α-Al2O3 in R-3c, complex of a substitutional F impurity at the O site and an O monovacancy, total magnetization (μB): 0 for q = -1, 1 for q = -2; DD-r2SCAN (remark: the same atoms are lower as another defect); trap level Et − Ev (−/2−): 9.04 eV; trap depth Ec − Et (−/2−): 1.11 eV
4H-SiC in P6_3mc, complex of a substitutional As impurity at the Si site and a substitutional Mg impurity at the Si site, lowest-energy configuration for each charge state; DFT (r2SCAN) (remark: its two charges lie on unlike sites or axes; not checked against measurements); trap level Et − Ev (+/0): 0.20 eV; linear pressure coefficient of ε(+1/0) − E_VBM: 0 meV/GPa; pressure dependence of the (+1/0) level depth below EC, d(EC − ET)/dP: 3 meV/GPa
α-MoO3 in Pnma, W at an interstitial site; DD-RSH-CAM (remark: a lower state may be missing; spin-orbit coupling matters here, and is left out; less sure for a partly filled d or f shell; a less sure level; this method missed its lab check); trap level Et − Ev (2+/0): 3.64 eV; trap depth Ec − Et (2+/0): 1.01 eV
Co_Mo+V_Se defect complex in free-standing 2H-MoSe2 single layer; dielectric-dependent range-separated hybrid r2SCAN (remark: such values missed their lab check); trap level Et − Ev (+/0): 0.65 eV; trap depth Ec − Et (+/0): 1.79 eV; defect level ε(+1/0) with respect to the vacuum level: -5.34 eV; trap level Et − Ev (0/−): 1.55 eV; trap depth Ec − Et (0/−): 0.88 eV; defect level ε(0/-1) with respect to the vacuum level: -4.43 eV
C in Fd-3m, complex of As at a substitutional site and the C self-interstitial, lowest-energy configuration for each charge state; DD-r2SCAN; trap level Et − Ev (0/−): 4.49 eV; linear pressure coefficient of ε(0/-1) − E_VBM: 2 meV/GPa; pressure dependence of the (0/-1) level depth below EC, d(EC − ET)/dP: 4 meV/GPa
alpha-quartz SiO2, complex of a substitutional C impurity at the O site and a substitutional Hf impurity at the Si site, lowest-energy configuration for each charge state; DFT (r2SCAN) (remark: depends on the cell's size; the pair may not be bound; its two charges lie on unlike sites or axes; not checked against measurements); trap level Et − Ev (+/0): 2.10 eV; linear pressure coefficient of ε(+1/0) − E_VBM: 86 meV/GPa; pressure dependence of the (+1/0) level depth below EC, d(EC − ET)/dP: 7 meV/GPa
ZrSiO4 in I41/amd, Re on Zr's site; r2SCAN with HSE06 band edges (remark: spin-orbit coupling matters here, and is left out; less sure for a partly filled d or f shell; the host's gap may be too narrow); trap level Et − Ev (0/−): 4.90 eV; trap depth Ec − Et (0/−): 1.54 eV; trap level Et − Ev (−/2−): 5.65 eV; trap depth Ec − Et (−/2−): 0.80 eV
macedonite (PbTiO3), substitutional Er impurity at the Pb site; DD-RSH-CAM (remark: this method missed its lab check; 4f levels left out); trap level Et − Ev (+/0): 2.91 eV; trap depth Ec − Et (+/0): 0.95 eV
Si, complex of As at a substitutional site and Te at a substitutional site, lowest-energy configuration for each charge state; DD-r2SCAN (remark: the pair may not be bound); trap level Et − Ev (2+/+): 0.07 eV; linear pressure coefficient of ε(+2/+1) − E_VBM: -13 meV/GPa; pressure dependence of the (+2/+1) level depth below EC, d(EC − ET)/dP: -4 meV/GPa
Zn4SeS3 in P-43m, substitutional Cr impurity at the Zn site, ordered alloy; r2SCAN with HSE06 band edges (remark: less sure for a partly filled d or f shell; the host's gap may be too narrow; this method missed its lab check); trap level Et − Ev (+/0): 1.05 eV; trap depth Ec − Et (+/0): 1.99 eV; trap level Et − Ev (0/−): 2.34 eV; trap depth Ec − Et (0/−): 0.69 eV
InAl3As4 in P-43m, F at an interstitial site, ordered alloy; DD-RSH-CAM (remark: a lower state may be missing; this method missed its lab check); trap level Et − Ev (+/−): 0.37 eV; trap depth Ec − Et (+/−): 1.88 eV
Dy2O3 in Ia-3, interstitial Ni; hybrid DFT (HSE06) (remark: a lower state may be missing; less sure for a partly filled d or f shell; the host's gap may be too narrow; this method missed its lab check); trap level Et − Ev (2+/+): 2.75 eV; trap depth Ec − Et (2+/+): 2.71 eV; trap level Et − Ev (+/0): 3.82 eV; trap depth Ec − Et (+/0): 1.64 eV